Calculated properties

Q: What does HISS give for Nb4SbSe8 (space group No. 216)?
A: The density of states N(E) averaged over approximately EF ± 0.4 eV is 0.597 states/eV per atom.

Q: What does r²SCAN+rVV10 give for the point defect Pb_Mg in SrMgAu5 (space group No. 119) (1 in every 4 substituted)?
A: The ΔE_sub is 1.29 eV.

Q: What does DFT (PBEsol) give for A15 Nb3Ge (space group No. 223)?
A: The B0 is 189 GPa.

Q: What does DFT (PBEsol) give for a neutral Zn-on-Sn antisite in ZnSnSiO5 (space group Amm2) (48-atom cell)?
A: The computed largest energy gap near the Fermi level is 1.462 eV and the computed occupied-unoccupied gap is 0.000 eV.

Q: What does EAM (force field) give for the (001) facet of Pd2Au5Ag2 (space group No. 12) (8.1 Å thick layer)?
A: The γ_surf is 1.24 J/m^2.

Q: What does DFT (r2SCAN) give for the (010) facet of ordered In0.6Al0.4As0.8Sb0.2 (space group No. 44) (6.4 Å thick layer)?
A: The EA is 4.70 eV.

Task: estimate the SCAN+rVV10 result for a neutral Mo-on-W antisite in TaW2Mo5 (space group I4/mmm) (32-atom cell, from the pure elements) (remark: doubtful: it includes the strain energy of another functional's geometry).
Answer: E_f 0.04 eV

Task: estimate the SevenNet-l3i5 (machine-learned potential) result for the neutral point defect V_Pt in CrPt2Al (space group No. 123) (32-atom host supercell, chemical potentials taken from the elemental phases).
Answer: E_f 1.67 eV